Computed values

With SCAN, we obtain for AgCuAs2Te2 in Pmn21 a DOS within ~0.4 eV of E_F of 0.227 states/eV per atom.
With DFT-PBE, we obtain for a neutral Hf monovacancy in Hf2TiCN2 in P-3m1, No. 164 (24 atoms/cell) a DOS within ~0.4 eV of E_F of 0.282 states/eV per atom.
Calculations on neutral antisite C on the N sublattice in Zr2CN in P4/nmm, No. 129 (32 atoms/cell) with DFT-PBEsol yield a DOS within ~0.4 eV of E_F of 0.203 states/eV per atom.
With BLYP, we obtain for Cr incorporated on the Nb sublattice (12-fold site) in Nb3B4 in Immm, No. 71 (16.7% Cr doping, -2% biaxial strain in the (001) plane) a DOS within ~0.4 eV of E_F of 0.364 states/eV per atom, a DOS spin polarization near E_F of 5.81 %, a net spin magnetisation per cell of 0.999 μ_B and a max. atomic spin moment m_s of 1.027 μ_B.
Calculations on neutral antisite W on the Ti sublattice in TiW7 in P2/m, No. 10 (32 atoms/cell) with DFT (r2SCAN) yield a DOS within ~0.4 eV of E_F of 0.415 states/eV per atom.
With DFT-PBEsol, we obtain for In substituting for Si (next to 3 Ge, 5 Mo and 2 Si) in Mo2GeSi3 in Amm2 (5.56% In) a DOS within ~0.4 eV of E_F of 0.181 states/eV per atom.
Calculations on a neutral Ge monovacancy (next to 2 Ge and 2 Sn) in ordered Sn0.25Ge0.75 in P-4m2, No. 115 (32 atoms/cell) with rev-vdW-DF2 yield a DOS within ~0.4 eV of E_F of 0.253 states/eV per atom.
With DFT-PBE, we obtain for a neutral Nb monovacancy in ordered Ta0.6Nb0.4C in C2/m, No. 12 (30 atoms/cell) a DOS within ~0.4 eV of E_F of 0.270 states/eV per atom.
With SCAN, we obtain for NbMoS2Se2 in Pm a DOS within ~0.4 eV of E_F of 0.481 states/eV per atom.
With SCAN, we obtain for Br incorporated on the O sublattice (next to 2 Ta and 1 W) in TaWO4 in Cmmm, No. 65 (25% Br doping) a DOS within ~0.4 eV of E_F of 0.383 states/eV per atom.
With DFT-PBEsol, we obtain for O substituting for N (next to 4 Ta and 2 W) in TaWN2 in Pmm2 (6.25% O) a DOS within ~0.4 eV of E_F of 0.389 states/eV per atom.
Calculations on Ga incorporated on the Ge sublattice in GeSi2C2Sn in I-4m2, No. 119 (substitution level 1/5) with revPBE yield a DOS within ~0.4 eV of E_F of 0.200 states/eV per atom.
With DFT-PBE, we obtain for a neutral B interstitial defect in B11 TiAu (32 atoms/cell) a DOS within ~0.4 eV of E_F of 0.614 states/eV per atom.
Calculations on Nb2WV3C3 in R3, No. 146 with vdW-DF-cx (remark: doubtful: the average over energy may be far from the value at the Fermi level itself, and can even change the other way) yield a DOS within ~0.4 eV of E_F of 0.519 states/eV per atom.
With r2SCAN+D3(BJ), we obtain for a neutral Ta monovacancy (site 2 of 2) in Ta2TiMoS8 in Pmm2, No. 25 (24 atoms/cell) a DOS within ~0.4 eV of E_F of 0.552 states/eV per atom.
Calculations on NbMo3Se8 in Pmm2 with r2SCAN+D3(BJ) yield a DOS within ~0.4 eV of E_F of 0.301 states/eV per atom.
Calculations on Cu incorporated on the Co sublattice in PtCoO2 in R-3m, No. 166 (25% Cu doping) with DFT (r2SCAN) yield a DOS within ~0.4 eV of E_F of 0.241 states/eV per atom, a DOS spin polarization near E_F of -37.88 % and a max. atomic spin moment m_s of 0.775 μ_B.
Calculations on FeGa in Pm-3m, No. 221 with DFT-PBEsol yield a DOS within ~0.4 eV of E_F of 1.111 states/eV per atom, a DOS spin polarization near E_F of -59.21 % and a max. atomic spin moment m_s of 0.713 μ_B.
Calculations on Hf2Ti2CN3 in R3m with DFT-PBE yield a DOS within ~0.4 eV of E_F of 0.341 states/eV per atom.
Calculations on VNb2CN2 in P-6m2 with DFT-PBE yield a DOS within ~0.4 eV of E_F of 0.431 states/eV per atom.
With DFT (r2SCAN), we obtain for a neutral As monovacancy (next to 4 Sc and 2 Th) in ThSc3As4 in Pm-3m, No. 221 (32 atoms/cell) a DOS within ~0.4 eV of E_F of 0.350 states/eV per atom.
With DFT (r2SCAN), we obtain for a neutral Ag monovacancy in Ta2AgAl5 in P4/mmm, No. 123 (32 atoms/cell) a DOS within ~0.4 eV of E_F of 0.525 states/eV per atom.
With DFT-PBEsol, we obtain for a neutral In monovacancy in InAuSb2 in P3m1, No. 156 (36 atoms/cell) a DOS within ~0.4 eV of E_F of 0.565 states/eV per atom.
Calculations on SrAu2 in P6/mmm, No. 191 with revTPSS yield a DOS within ~0.4 eV of E_F of 0.327 states/eV per atom.